1. Sc2NS [P63/mmc], (11-20) surface, 6.6 Å film: HSE computed energy gap 0.0 eV